Calculated properties

[M06-SX] Cd6Se4TeS (C222, #21) (remark: doubtful: it includes the strain energy of another functional's geometry): excess enthalpy over a mechanical mixture of I-4m2 Cd3Se2Te and I-4m2 Cd3Se2S = 1.396 meV atom⁻¹